Task: estimate the DFT-PBEsol result for vacancy-mediated Nb diffusion on the Zr sublattice in rocksalt zirconium nitride (path: the lowest for long-range travel) (remark: a rival form or path lies close; not checked against measurements).
Answer: migration volume ΔV_m = ∂E_m/∂P 7.7 Å³, dE_m/dε for in-plane biaxial strain, (001) plane (ε > 0 in tension, min. over orientations) -359 meV/%, strain derivative of the migration barrier for biaxial strain in the (001) plane (tensile positive), maximum over orientations -135 meV/%, lowest (signed) strain coefficient of the migration energy among orientations, under uniaxial tension along [100] -150 meV/% and (∂E_m/∂ε)_max over orientations, uniaxial stress along [100], tension positive 38 meV/%